DFT results

Compound; System; Functional; Remark; s-projected atomic spin population (PAW sphere) [electrons]; Spin-up minus spin-down p occupancy of the atom's PAW sphere [electrons]; d spin density integrated over the atom's PAW sphere [electrons]
InGaZnO4 in the amorphous state; "Zn atom (neighbours O at 1.89, 1.93, 2.02 and 2.20 Å; H at 1.75 Å; nearest metal Ga at 2.96 Å; 1.75 Å from the defect) at interstitial H (charge 0; as H on metal; nearest metals Zn at 1.8 Å, Zn at 2.3 Å, In at 3.2 Å, Ga at 3.2 Å and In at 3.3 Å)"; HSE06 on r²SCAN geometries; "a learned potential made the glass; the structure isn't a minimum in HSE06; this form is never the stable one in HSE06"; -0.012; 0.021; 0.074